Simulation summary

At the ωB97M-V//ωB97X-D3(BJ) level, gaseous MnCp(CO)2(NH3) (name: amminedicarbonyl(cyclopentadienyl)manganese) shows a ΔE_relax (cation, neutral geometry → cation geometry) of -0.35 eV.